Calculated properties

crystal, functional, remark, "adsorption energy difference between the foot of the step and the terrace (step minus terrace, negative if the step is favored) [eV]"
single Ag adatom at a close-packed step of Cu(100), r²SCAN+rVV10, -, -0.407
"single silver adatom at the B-type step edge, with its triangular microfacet, on cobalt (0001)", RPBE, -, -0.255
"single copper adatom at an A-type step, with its square microfacet, on Al(111)", r²SCAN+rVV10, -, -1.051
"single Mo adatom at a close-packed step on Mo(110) with 50% Zn in the edge row, at every other site", RPBE, "the adatom is metastable, as it's lower once it enters or rearranges the surface; the added element's arrangement is assumed", -0.537